We ran HSE03 on a two-dimensional structure of bismuth bromide (BiBr3) (P-31m) (2 layers) and found that its computed VBM–CBM gap is 3.40 eV.
We ran DFT-PBEsol on the (11-20) surface of AlB2P2As (P3m1) (5.0 Å film) and found that its computed VBM–CBM gap is 0.00 eV.